At the r2SCAN level, K2ZnSi2O6 (C2221) shows a 3p-projected electron count per K site in the occupied bands of 6.0, a centroid of the occupied K 3p PDOS (E_VBM = 0) of -11.60 eV, a 3d-projected electron count per Zn site in the occupied bands of 9.9, a centroid of the occupied Zn 3d PDOS (E_VBM = 0) of -3.63 eV, a 3p-projected electron count per Si site in the occupied bands of 0.9 and a centroid of the occupied Si 3p PDOS (E_VBM = 0) of -4.21 eV.